Computed values

ωB97X-D3(BJ) gives gaseous [TaCl5]2 (name: tantalum pentachloride dimer) a Hirshfeld partial charge on each tantalum atom of 0.54 e, a least positive chlorine partial atomic charge (Hirshfeld) of -0.14 e and a most positive stockholder (Hirshfeld) charge of any Cl atom of -0.08 e.